Simulation summary

formula  symmetry  functional  remark  result
TiCuBaH6  F-43m, cubic  DFT-LDA  doubtful: the cells may differ in a second way, such as a distortion that only some of them made, so their differences needn't come from the stated change  net magnetic moment μ 0.12 Bohr magnetons per atom
Rh5GaAs  P4/mmm  r²SCAN  -  enthalpy of formation -0.31 eV per atom